{"formula": "BaSrLa8Si6O26", "sg": "P3", "case": "(10-12) surface", "xc": "r²SCAN", "surface energy [J/m2]": 1.05}
{"formula": "LiMgSb", "sg": "#216", "xc": "r²SCAN", "rigidity modulus [GPa]": 18, "modulus of elasticity [GPa]": 48}
{"formula": "W3GaAl3Ge2", "sg": "C2", "case": "(13-1) surface", "xc": "r²SCAN", "surface energy [J/m2]": 1.92}
{"formula": "RbSnF₃", "sg": "#148", "xc": "G0W0 with spin-orbit coupling", "calculated bandgap energy [eV]": 6.68}